First-principles data

We ran r2SCAN molecular dynamics on a recoiling Al atom in AlAs in F-43m (bonded to 4 As, 144-atom cell at 0 K, kicked about 3° off [110], 38° from pointing at a bonded neighbour, on a line that passes 0.2 Å from the Al atom 4.0 Å ahead, one trajectory after a recoil of 11.9 eV) and found that its E_kin of the PKA at 3.67 fs is 11.33 eV, its E_kin of the PKA at 4.92 fs is 10.88 eV, its E_kin of the PKA at 7.51 fs is 9.60 eV, its E_kin of the PKA at 11.77 fs is 7.28 eV, its E_kin of the PKA at 16.6 fs is 6.42 eV and its E_kin of the PKA at 24.85 fs is 6.36 eV.